First-principles data

| crystal | symmetry | system | method | surface energy [J/m²] |
|---|---|---|---|---|
| Hf2Cu2In | P42/mnm | (101) surface | r2SCAN | 1.79 |